Simulation summary

Compound & System & Theory & Remark & Result \\
\hline
gaseous Sn(NHMe)(NEtMe) & name: (ethylmethylamido)(methylamido)tin & PBE0-D3(BJ)//ωB97X-D3(BJ) & not checked against measurements & vertical IE 7.40 eV; adiabatic ionization energy 7.01 eV; adiabatic electron affinity (AEA) 0.32 eV; vertical detachment energy of the anion 0.69 eV \\
gaseous SnMe3Cl & name: chlorotrimethyltin & ωB97M-V//ωB97X-D3(BJ) & not checked against measurements & vertical IE 10.00 eV; adiabatic ionization energy 9.16 eV; adiabatic electron affinity (AEA) 0.16 eV; vertical detachment energy of the anion 1.92 eV \\
gaseous SiH(NCO) & name: hydrido(isocyanato)silicon & r²SCAN-D4//ωB97X-D3(BJ) & not checked against measurements & vertical IE 8.88 eV; adiabatic ionization energy 8.57 eV; vertical electron affinity (VEA) 1.24 eV; adiabatic electron affinity (AEA) 1.40 eV; vertical detachment energy of the anion 1.55 eV \\
gaseous Ta(SH) & name: (sulfanyl)tantalum & ωB97M-V//ωB97X-D3(BJ) & not checked against measurements; a ground state's spin is unsure & vertical IE 7.28 eV; adiabatic ionization energy 7.26 eV; vertical electron affinity (VEA) 0.85 eV; adiabatic electron affinity (AEA) 0.95 eV \\
gaseous SnHBr & name: bromohydridotin & r²SCAN-D4//ωB97X-D3(BJ) & not checked against measurements & vertical IE 8.94 eV; adiabatic ionization energy 8.80 eV; vertical electron affinity (VEA) 1.43 eV; adiabatic electron affinity (AEA) 1.59 eV; vertical detachment energy of the anion 1.65 eV \\
gaseous i-Si4H10 & name: isotetrasilane & r²SCAN-D4//ωB97X-D3(BJ) & this method's mean absolute error is over its lab check's limit & vertical IE 9.58 eV \\
gaseous GeF(dmamp) & name: (1-dimethylamino-2-methyl-2-propoxo)fluorogermanium & ωB97M-V//ωB97X-D3(BJ) & not checked against measurements & vertical IE 8.78 eV; adiabatic ionization energy 8.13 eV \\
gaseous Mo(NtBu)H2 & name: (tert-butylimido)dihydridomolybdenum & B2GP-PLYP-D3(BJ)//ωB97X-D3(BJ) & not checked against measurements; spin-contaminated & vertical IE 8.34 eV; adiabatic ionization energy 6.64 eV; vertical electron affinity (VEA) 0.76 eV; vertical detachment energy of the anion 1.76 eV \\
gaseous Mn(MeCp)(CO)2 & name: dicarbonyl(methylcyclopentadienyl)manganese & PBE0-D3(BJ)//ωB97X-D3(BJ) & not checked against measurements; a ground state's spin is unsure & vertical IE 6.82 eV; vertical electron affinity (VEA) 0.93 eV; adiabatic electron affinity (AEA) 1.28 eV \\
gaseous ZrCl4(CO) & name: carbonyltetrachlorozirconium & ωB97M-V//ωB97X-D3(BJ) & not checked against measurements & vertical IE 11.59 eV; adiabatic ionization energy 10.59 eV; vertical electron affinity (VEA) 1.30 eV; adiabatic electron affinity (AEA) 2.02 eV; vertical detachment energy of the anion 2.80 eV \\
gaseous PHCl2 & name: dichlorophosphine & r²SCAN-D4//ωB97X-D3(BJ) & this method's mean absolute error is over its lab check's limit & vertical IE 9.89 eV \\
gaseous SbCl2I & name: dichloroiodoantimony & PBE0-D3(BJ)//ωB97X-D3(BJ) & not checked against measurements & vertical IE 9.63 eV; adiabatic ionization energy 9.50 eV; adiabatic electron affinity (AEA) 2.06 eV \\
gaseous TaCl4(OEt) & name: tetrachloro(ethoxo)tantalum & B2GP-PLYP-D3(BJ)//ωB97X-D3(BJ) & not checked against measurements & vertical IE 10.79 eV; adiabatic ionization energy 9.65 eV; vertical electron affinity (VEA) 1.68 eV; adiabatic electron affinity (AEA) 1.97 eV; vertical detachment energy of the anion 2.26 eV \\
gaseous Rh(iPr-amd)(CO) & name: carbonyl(N,N'-diisopropylacetamidinato)rhodium & PBE0-D3(BJ)//ωB97X-D3(BJ) & not checked against measurements & vertical IE 6.90 eV; adiabatic ionization energy 6.61 eV; vertical electron affinity (VEA) 0.72 eV; adiabatic electron affinity (AEA) 1.20 eV; vertical detachment energy of the anion 1.71 eV \\
gaseous GaCl(NH2)2 & name: diamidochlorogallium & ωB97M-V//ωB97X-D3(BJ) & - & vertical IE 9.71 eV \\
gaseous WOI & name: iodooxotungsten & ωB97M-V//ωB97X-D3(BJ) & not checked against measurements & vertical IE 8.66 eV; adiabatic ionization energy 8.24 eV \\
gaseous Zn(allyl)Cl & name: (allyl)chlorozinc & PBE0-D3(BJ)//ωB97X-D3(BJ) & not checked against measurements & vertical IE 8.97 eV; adiabatic ionization energy 8.47 eV; adiabatic electron affinity (AEA) 0.53 eV; vertical detachment energy of the anion 1.53 eV \\
gaseous HfCl2 & name: hafnium dichloride & ωB97M-V//ωB97X-D3(BJ) & not checked against measurements & vertical IE 8.28 eV; adiabatic ionization energy 7.66 eV; vertical electron affinity (VEA) 1.16 eV; adiabatic electron affinity (AEA) 1.25 eV \\
gaseous NbOCl3 & name: trichlorooxoniobium & B2GP-PLYP-D3(BJ)//ωB97X-D3(BJ) & not checked against measurements & vertical IE 12.36 eV; adiabatic ionization energy 11.84 eV; vertical electron affinity (VEA) 1.45 eV; adiabatic electron affinity (AEA) 2.06 eV; vertical detachment energy of the anion 2.46 eV \\
gaseous ZnClI & name: chloroiodozinc & ωB97M-V//ωB97X-D3(BJ) & - & vertical IE 10.05 eV \\
gaseous Ir(CO)3 & name: tricarbonyliridium & B2GP-PLYP-D3(BJ)//ωB97X-D3(BJ) & not checked against measurements & vertical IE 8.05 eV; adiabatic ionization energy 7.75 eV; vertical electron affinity (VEA) 2.11 eV; adiabatic electron affinity (AEA) 2.78 eV; vertical detachment energy of the anion 3.65 eV \\
gaseous In(CH2SiMe3)Cl2 & name: dichloro(trimethylsilylmethyl)indium & r²SCAN-D4//ωB97X-D3(BJ) & not checked against measurements & vertical IE 9.34 eV; adiabatic ionization energy 8.86 eV; vertical electron affinity (VEA) 0.33 eV; adiabatic electron affinity (AEA) 1.81 eV; vertical detachment energy of the anion 2.66 eV \\
gaseous BBr3(CO) & name: tribromo(carbonyl)boron & ωB97M-V//ωB97X-D3(BJ) & not checked against measurements & vertical IE 10.20 eV; adiabatic ionization energy 9.80 eV; vertical electron affinity (VEA) 0.71 eV; adiabatic electron affinity (AEA) 1.85 eV; vertical detachment energy of the anion 3.10 eV \\
gaseous [LiI]2 & name: lithium iodide dimer & B2GP-PLYP-D3(BJ)//ωB97X-D3(BJ) & not checked against measurements & vertical IE 9.02 eV; AIE (cation rearranges) 8.31 eV; vertical electron affinity (VEA) 0.18 eV; adiabatic EA (anion rearranges during geometry optimization) 0.34 eV; vertical detachment energy of the rearranged anion 1.51 eV \\
gaseous MnBr & name: manganese monobromide & r²SCAN-D4//ωB97X-D3(BJ) & not checked against measurements & vertical IE 7.97 eV; adiabatic ionization energy 7.81 eV; vertical electron affinity (VEA) 1.13 eV; adiabatic electron affinity (AEA) 1.17 eV; vertical detachment energy of the anion 1.31 eV \\
gaseous InCl(OEt) & name: chloro(ethoxo)indium & PBE0-D3(BJ)//ωB97X-D3(BJ) & not checked against measurements & vertical IE 8.48 eV; vertical electron affinity (VEA) 2.20 eV; adiabatic electron affinity (AEA) 2.86 eV; vertical detachment energy of the anion 3.25 eV \\
gaseous In(NHMe) & name: (methylamido)indium & PBE0-D3(BJ)//ωB97X-D3(BJ) & not checked against measurements & vertical IE 7.78 eV; adiabatic ionization energy 7.15 eV \\
gaseous Sn(OMe) & name: methoxotin & PBE0-D3(BJ)//ωB97X-D3(BJ) & not checked against measurements & vertical IE 6.76 eV; adiabatic ionization energy 6.45 eV; vertical electron affinity (VEA) 0.84 eV; adiabatic electron affinity (AEA) 1.00 eV; vertical detachment energy of the anion 1.07 eV \\
gaseous IrH(CO)2 & name: dicarbonylhydridoiridium & ωB97M-V//ωB97X-D3(BJ) & not checked against measurements & vertical IE 8.36 eV; adiabatic ionization energy 7.91 eV; vertical electron affinity (VEA) 1.21 eV; adiabatic electron affinity (AEA) 1.59 eV; vertical detachment energy of the anion 2.07 eV \\
gaseous RhCl(PF3) & name: chloro(trifluorophosphine)rhodium & ωB97M-V//ωB97X-D3(BJ) & not checked against measurements; a ground state's spin is unsure & vertical IE 9.73 eV; adiabatic ionization energy 8.68 eV; vertical electron affinity (VEA) 2.69 eV; adiabatic electron affinity (AEA) 3.04 eV \\
gaseous OsO2Cl2 & name: dichlorodioxoosmium & CCSD(T)//ωB97X-D3(BJ) & not checked against measurements & vertical IE 9.93 eV; adiabatic ionization energy 9.72 eV; vertical electron affinity (VEA) 2.20 eV; adiabatic electron affinity (AEA) 2.77 eV; vertical detachment energy of the anion 2.88 eV \\
gaseous PH(CF3) & name: hydrido(trifluoromethyl)phosphorus & B2GP-PLYP-D3(BJ)//ωB97X-D3(BJ) & not checked against measurements & vertical IE 10.35 eV; AIE (cation rearranges) 8.34 eV; vertical electron affinity (VEA) 1.82 eV; adiabatic electron affinity (AEA) 1.98 eV; vertical detachment energy of the anion 2.12 eV \\